First-principles data

gaseous RhOF2, name: difluorooxorhodium by ωB97M-V//ωB97X-D3(BJ) -> Rh 4d share of the extra electron's orbital in the relaxed anion 53 %, O 2p share of the extra electron's orbital in the relaxed anion 27 %, F 2p share of the extra electron's orbital in the relaxed anion 14 %, Rh 5s share of the extra electron's orbital in the relaxed anion 4 %, root-mean-square radius of the extra electron's orbital in the relaxed anion 1.4 Å
gaseous Rh(acac)(chd), name: (acetylacetonato)(1,3-cyclohexadiene)rhodium by ωB97M-V//ωB97X-D3(BJ) -> Rh 4d share of the extra electron's orbital in the relaxed anion 45 %, C 2p share of the extra electron's orbital in the relaxed anion 43 %, share of the extra electron's orbital in the relaxed anion that lies outside the free atoms' occupied shells 4 %, root-mean-square radius of the extra electron's orbital in the relaxed anion 2.0 Å
gaseous Rh(NH2)2, name: diamidorhodium by ωB97M-V//ωB97X-D3(BJ) (remark: a ground state's spin is unsure) -> Rh 4d share of the extra electron's orbital in the relaxed anion 56 %, N 2p share of the extra electron's orbital in the relaxed anion 42 %, root-mean-square radius of the extra electron's orbital in the relaxed anion 1.7 Å
gaseous Rh(NMe2)2, name: bis(dimethylamido)rhodium by ωB97M-V//ωB97X-D3(BJ) (remark: a ground state's spin is unsure; spin-contaminated) -> Rh 4d share of the extra electron's orbital in the relaxed anion 52 %, Rh 5s share of the extra electron's orbital in the relaxed anion 36 %, N 2p share of the extra electron's orbital in the relaxed anion 9 %, root-mean-square radius of the extra electron's orbital in the relaxed anion 1.7 Å
gaseous RhF2Cl, name: chlorodifluororhodium by ωB97M-V//ωB97X-D3(BJ) (remark: a ground state's spin is unsure) -> Rh 4d share of the extra electron's orbital in the relaxed anion 74 %, F 2p share of the extra electron's orbital in the relaxed anion 14 %, Cl 3p share of the extra electron's orbital in the relaxed anion 10 %, root-mean-square radius of the extra electron's orbital in the relaxed anion 1.4 Å
gaseous Rh(thd)(CO), name: carbonyl(2,2,6,6-tetramethyl-3,5-heptanedionato)rhodium by ωB97M-V//ωB97X-D3(BJ) -> Rh 4d share of the extra electron's orbital in the relaxed anion 52 %, Rh 5s share of the extra electron's orbital in the relaxed anion 31 %, O 2p share of the extra electron's orbital in the relaxed anion 6 %, C 2p share of the extra electron's orbital in the relaxed anion 4 %, root-mean-square radius of the extra electron's orbital in the relaxed anion 1.6 Å
gaseous Rh(dmae)2, name: bis(2-dimethylaminoethoxo)rhodium by ωB97M-V//ωB97X-D3(BJ) -> Rh 4d share of the extra electron's orbital in the relaxed anion 84 %, O 2p share of the extra electron's orbital in the relaxed anion 13 %, root-mean-square radius of the extra electron's orbital in the relaxed anion 1.3 Å
gaseous RhOBr, name: bromooxorhodium by ωB97M-V//ωB97X-D3(BJ) -> Rh 4d share of the extra electron's orbital in the relaxed anion 46 %, Rh 5s share of the extra electron's orbital in the relaxed anion 32 %, O 2p share of the extra electron's orbital in the relaxed anion 19 %, root-mean-square radius of the extra electron's orbital in the relaxed anion 1.5 Å
gaseous Rh(CO)3, name: tricarbonylrhodium by ωB97M-V//ωB97X-D3(BJ) -> Rh 4d share of the extra electron's orbital in the relaxed anion 80 %, Rh 5s share of the extra electron's orbital in the relaxed anion 16 %, root-mean-square radius of the extra electron's orbital in the relaxed anion 1.2 Å